Computed values

clean β-Si3N4(0001) surface, surface Si atom (bonded to 3 N, and to O of the adsorbate; 0.3 Å below the adsorbate-free surface's top heavy atom; Si-N 1.70 to 1.76 Å, Si-adsorbate O 1.77 Å) beside intact adsorbed CO2, coverage 0.67 per nm² / HSE06 ΔSCF on r2SCAN+rVV10 geometries (remark: its lab check passed, but had no case like this; the surface is metastable, as it has a lower form) / Si 2p3/2 BE (vs. E_vac of the adsorbate-free surface, one-point calibration to experiment): 108.73 eV / Si 2p3/2 binding energy shift relative to the substrate peak: 1.92 eV